Hf4Ta2AlC5 (hafnium tantalum aluminum carbide) (P-62m) by r2SCAN meta-GGA -> ΔEf -0.9 eV/atom
interface of In0.375Ga0.625As with Al0.5Ga0.5As, (001) orientation, at the in-plane lattice constant of GaAs by HSE06+SOC -> conduction band offset of Al0.5Ga0.5As with respect to In0.375Ga0.625As 0.696 eV, valence band offset of In0.375Ga0.625As with respect to Al0.5Ga0.5As 0.438 eV, calculated energy gap of In0.375Ga0.625As 0.823 eV, calculated energy gap of Al0.5Ga0.5As 1.96 eV
AlP(110)/ZnSe(110) stack by r²SCAN+rVV10 -> interfacial work of separation 1.67 J m⁻², minimum interfacial distance 2.33 Å, interfacial dipole energy 0.0976 eV
ZrB2(10-11)/GaP(110) Schottky contact by r²SCAN+rVV10 with HSE06 band edges (remark: this method failed a lab check: a barrier's change between two metals on one substrate) -> n-type SBH 1.10 eV, p-type SBH 1.11 eV
intermetallic Hf5AlSn3 (P6_3/mcm) by r2SCAN meta-GGA -> compression modulus 121 GPa
1L-CdI2/1L-SnSe2 by r²SCAN+rVV10 with HSE06 band edges -> conduction band offset of CdI2 with respect to SnSe2 1.48 eV
Zr2Ta3Re (P63/mmc) by r2SCAN meta-GGA -> calculated Eg 0.0 eV
YPO4(100) on TbVO4(100) by r²SCAN+rVV10 with HSE06 band edges (remark: 4f levels left out) -> valence band offset of YPO4 with respect to TbVO4 0.0103 eV, conduction band offset of YPO4 with respect to TbVO4 3.43 eV
Fm-3m Au(111) on P63/mcm Hf5Si3(0001) by r²SCAN+rVV10 -> interfacial work of separation 4.02 J m⁻², minimum interfacial distance 2.47 Å, Φ(Au) − Φ(Hf5Si3) 2.09 eV
InP(110)/Lu2O3(110) stack by r²SCAN+rVV10 -> interfacial work of separation 0.744 J m⁻², minimum interfacial distance 2.20 Å, interfacial dipole energy 1.48 eV
AgNbO3/SrSnO3 on Ba0.5Pb0.5TiO3(001) by a dielectric-dependent hybrid+SOC -> valence band offset of AgNbO3 with respect to SrSnO3 1.37 eV, calculated energy gap of AgNbO3 2.27 eV, calculated energy gap of SrSnO3 4.49 eV
Fm-3m RbBr(100) on Fm-3m TbN(100) by r²SCAN+rVV10 with HSE06 band edges (remark: 4f levels left out) -> valence band offset of RbBr with respect to TbN -3.60 eV, conduction band offset of RbBr with respect to TbN 1.03 eV